Computed values

formula  symmetry  case  method  ionization potential [eV]
FrLiHgSe2(1 0 0) surface  I-4m2  6.6 Å film  HSE03  4.8